First-principles data

r2SCAN+rVV10 predicts that the etch step (*Cl)(*O)2ZnCl → the surface without it + ZnCl2(g) (ZnCl2 leaving; once the site has reacted with 2 HCl) on clean amorphous InGaZnO4 surface (1.16 nm² cell) (remark: one patch of a glass that a learned potential made; the saddle covers only part of the step) has a Bader charge on the reacting Cl atom in the transition state of -0.66 e.
PBEsol on HSE06 geometries gives the complex formed by a Si vacancy and interstitial H in c-Si (charge -1, spin 1, about C3v symmetry, nucleus: H with 1 Si at 1.48 Å, part of the defect, 2.72 Å from the atom with the most spin) (remark: the ground state is unsure) a ¹H Fermi contact coupling of -1.30 MHz, a ¹H anisotropic hyperfine constant b (A∥ = a + 2b) of 0.46 MHz and a spin-up minus spin-down electron count in the atom's Voronoi cell of 0.072 electrons.